Simulation summary

| Compound | System | Functional | Result |
|---|---|---|---|
| gaseous BH2(tBu) | name: (tert-butyl)borane | ωB97X-D3(BJ) | Hirshfeld charge on the B atom 0.16 e; Hirshfeld charge on each lone H on the central B -0.07 e; Hirshfeld charge on the tert-butyl ligand -0.02 e |
| gaseous BCl2(acac)⁺ | doublet, cation of: (acetylacetonato)dichloroborane | ωB97X-D3(BJ) | Hirshfeld charge on the B atom 0.22 e; Hirshfeld charge on each Cl atom 0.14 e; Hirshfeld charge on the acetylacetonato ligand 0.50 e; Hirshfeld spin population on the B atom 0.02; Hirshfeld spin population on each Cl atom 0.49; Hirshfeld spin population on the acetylacetonato ligand 0.00 |
| gaseous BO⁻ | singlet, anion of: boron monoxide | ωB97X-D3(BJ) | Hirshfeld charge on the B atom -0.46 e; Hirshfeld charge on the O atom -0.55 e |
| gaseous BFI⁻ | singlet, anion of: fluoroiodoboron | ωB97X-D3(BJ) | Hirshfeld charge on the B atom -0.14 e; Hirshfeld charge on the F atom -0.16 e; Hirshfeld charge on the I atom -0.70 e |
| gaseous BMe(OH)2⁺ | doublet, cation of: dihydroxy(methyl)borane | ωB97X-D3(BJ) | Hirshfeld charge on the B atom 0.45 e; Hirshfeld charge on the methyl ligand 0.38 e; least positive Hirshfeld charge on one hydroxo ligand 0.07 e; most positive Hirshfeld charge on one hydroxo ligand 0.10 e; Hirshfeld spin population on the B atom 0.17; Hirshfeld spin population on the methyl ligand 0.63 |
| gaseous BBr3(thf)⁻ | doublet, in loosely held pieces, anion of: tribromo(tetrahydrofuran)boron | ωB97X-D3(BJ) | Hirshfeld charge on the B atom -0.11 e; Hirshfeld charge on each Br atom -0.25 e; Hirshfeld spin population on the B atom 0.59; Hirshfeld spin population on each Br atom 0.11 |
| gaseous BMe2(CH2tBu)⁺ | doublet, cation of: dimethyl(neopentyl)borane | ωB97X-D3(BJ) | Hirshfeld charge on the B atom 0.30 e; Hirshfeld charge on each methyl ligand 0.09 e; Hirshfeld charge on the neopentyl ligand 0.52 e; Hirshfeld spin population on the B atom 0.19; Hirshfeld spin population on each methyl ligand 0.08; Hirshfeld spin population on the neopentyl ligand 0.64 |
| gaseous BCl3(AsH3)⁻ | doublet, in loosely held pieces, anion of: (arsine)trichloroboron | ωB97X-D3(BJ) | Hirshfeld charge on the B atom -0.02 e; Hirshfeld charge on each Cl atom -0.28 e; Hirshfeld spin population on the B atom 0.03; Hirshfeld spin population on each Cl atom 0.01 |